substrate-free Hf0.5Zr0.5O2 film 8 cation layers thick, cut parallel to the (100) plane of the tetragonal P42/nmc crystal, indexed on a 3.6 × 3.6 × 5.2 Å cell, Hf and Zr in alternate planes, with 4 H2O taken up on each face per 37 Å² cell; r²SCAN+rVV10 (remark: this method missed its lab check); E_surf (mean of both faces, relative to the crystal and free H2O at 0 K) -0.51 J/m2
zinc blende boron monophosphide, H_P, neutral, H relaxed off the site, 1e20 defects/cm³; r²SCAN + T-matrix and Boltzmann transport (remark: this method missed its lab check); mean defect-induced phonon scattering rate at 1.5 THz 0.23 ns⁻¹; mean defect-induced phonon scattering rate at 2 THz 0.75 ns⁻¹; mean defect-induced phonon scattering rate at 3 THz 4.2 ns⁻¹; mean defect-induced phonon scattering rate at 4 THz 16 ns⁻¹; mean defect-induced phonon scattering rate at 6 THz 130 ns⁻¹; mean defect-induced phonon scattering rate at 8 THz 160 ns⁻¹